DD-PBE0 on HSE06 geometries gives S on Si's site next to interstitial N in diamond cubic Si (Fd-3m) (charge 0, spin 1/2, about Cs symmetry, nucleus: Si with 4 Si at 2.36 to 2.37 Å, 5.91 Å from the atom with the most spin, mean of 2 alike) (remark: the cell is far too small for this state) a net spin on the atom (in its Voronoi cell) of 0.010 electrons. HSE06 predicts that a vacant O site next to substitutional Ge on the Zr site in monoclinic ZrO₂ (charge -1, spin 1/2, on the O site with 3 Zr at a mean 2.09 Å, about C1 symmetry, nucleus: Zr with 6 O at 2.04 to 2.28 Å, 2.89 Å from the atom with the most spin) has a net spin on the atom (in its Voronoi cell) of 0.172 electrons, a net s spin on the atom (in its PAW sphere) of 0.014 electrons, a net p spin on the atom (in its PAW sphere) of 0.005 electrons, a net d spin on the atom (in its PAW sphere) of 0.095 electrons and a net f spin on the atom (in its PAW sphere) of 0.001 electrons. PBEsol on HSE06 geometries predicts that La on Hf's site next to N on O's site in monoclinic HfO2 (P21/c) (charge -1, spin 1/2, on the O site with 4 Hf at a mean 2.20 Å, about C1 symmetry, nucleus: Hf with 6 O at 2.04 to 2.29 Å and 1 N at 2.22 Å, 2.22 Å from the atom with the most spin) (remark: this charge is never the stable one) has a net spin on the atom (in its Voronoi cell) of -0.002 electrons. DD-PBE0 on HSE06 geometries gives substitutional Co on the Si site in 3C-SiC (3C polytype, charge 0, spin 1/2, about Cs symmetry, nucleus: Si with 4 C at 1.86 to 1.89 Å, 3.13 Å from the atom with the most spin) a net spin on the atom (in its Voronoi cell) of 0.015 electrons. PBEsol on HSE06 geometries predicts that a vacant N site next to substitutional Y on the Al site in 2H-AlN (charge 0, spin 1/2, about Cs symmetry, nucleus: Y with 4 N at 2.16 to 2.85 Å, part of the defect and with the most spin) has a net spin on the atom (in its Voronoi cell) of 0.237 electrons. HSE06 predicts that Si on La's site next to Zr on La's site in hexagonal La2O3 (P-3m1) (charge +1, spin 1/2, about Cs symmetry, nucleus: La with 7 O at 2.37 to 2.65 Å, 3.6 Å from the atom with the most spin, mean of 2 alike) (remark: this charge is never the stable one) has a net spin on the atom (in its Voronoi cell) of 0.038 electrons, a net p spin on the atom (in its PAW sphere) of 0.002 electrons, a net d spin on the atom (in its PAW sphere) of 0.013 electrons and a net f spin on the atom (in its PAW sphere) of 0.004 electrons. PBEsol on HSE06 geometries predicts that As on N's site next to Fe on Ga's site in wurtzite GaN (P63mc) (charge -1, spin 2, about C1 symmetry, nucleus: Fe with 3 N at 1.98 to 2.08 Å and 1 As at 2.31 Å, part of the defect and with the most spin) has a net spin on the atom (in its Voronoi cell) of 3.248 electrons. HSE06 predicts that Sn on Ge's site next to interstitial H in zinc-blende SiGe (F-43m) (an ordered alloy, charge 0, spin 1/2, about C3v symmetry, nucleus: Si with 3 Ge at 2.39 to 2.40 Å and 1 Sn at 2.55 Å, 2.55 Å from the atom with the most spin, mean of 3 alike) (remark: this charge is never the stable one; sensitive to the k-mesh) has a net spin on the atom (in its Voronoi cell) of 0.033 electrons, a net s spin on the atom (in its PAW sphere) of 0.001 electrons, a net p spin on the atom (in its PAW sphere) of 0.009 electrons and a net d spin on the atom (in its PAW sphere) of 0.002 electrons. DD-PBE0 on HSE06 geometries gives substitutional Os on the Sn site in tetragonal rutile SnO₂ (charge +3, spin 1/2, about D2h symmetry, nucleus: Sn with 6 O at 2.05 to 2.12 Å, 5.87 Å from the atom with the most spin, mean of 4 alike) a net spin on the atom (in its Voronoi cell) of 0.001 electrons. DD-PBE0 on HSE06 geometries gives Sb on Ge's site next to a vacancy of Ge in diamond-cubic Ge (Fd-3m) (at the measured lattice, charge 0, spin 1/2, about Cs symmetry, nucleus: Ge with 4 Ge at 2.45 to 2.47 Å, 2.47 Å from the atom with the most spin) a net spin on the atom (in its Voronoi cell) of 0.036 electrons. r2SCAN on HSE06 geometries gives substitutional Sc on the Hf site in zircon-type HfSiO₄ (charge 0, spin 1/2, about C1 symmetry, nucleus: O with 1 Si at 1.63 Å, 1 Sc at 2.17 Å and 1 Hf at 2.20 Å, 2.62 Å from the atom with the most spin) (remark: a lower, rearranged state exists) a net spin on the atom (in its Voronoi cell) of 0.019 electrons. r2SCAN on HSE06 geometries gives Ge on C's site next to Mg on C's site in C (Fd-3m) (charge -1, spin 1/2, about Cs symmetry, nucleus: C with 4 C at 1.55 to 1.58 Å, 2.56 Å from the atom with the most spin, mean of 2 alike) a net spin on the atom (in its Voronoi cell) of 0.013 electrons.